Calculated properties

compound; symmetry; case; functional; remark; defect formation energy [eV]
TiNi2Al; Fm-3m; neutral Al vacancy, 32-atom cell, from the pure elements; DFT-r2SCAN; doubtful: it includes the strain energy of another functional's geometry; 3.59
BaCd2Sb2; P-3m1; neutral Sb vacancy, 30-atom cell, from the pure elements; DFT-PBE; -; 2.01
TaSi4C5; P3m1; neutral interstitial O, 40-atom cell, from the pure elements; MACE-MPA-0 (machine-learned potential); -; -0.28
K2Hg2BiSb; P-6m2; neutral missing Bi atom, 24-atom cell, from the pure elements; PBE+D4; doubtful: it includes the strain energy of another functional's geometry; 0.65
WMo3Te8; Imm2; neutral missing Te atom (site 3 of 4), 24-atom cell, from the pure elements; DFT (LDA); doubtful: it includes the strain energy of another functional's geometry; 3.29
TaSiC2; R3m; neutral Si vacancy, 28-atom cell, from the pure elements; DFT-PBE; -; 3.24
BiSbSeTe2; P-1; neutral Se vacancy, 30-atom cell, from the pure elements; PBE+D4; doubtful: it includes the strain energy of another functional's geometry; 2.06
GeBi2Sb2Te7; P3m1; neutral Bi on the Sb site (site 1 of 2), 36-atom cell, from the pure elements; DFT (LDA); -; -0.21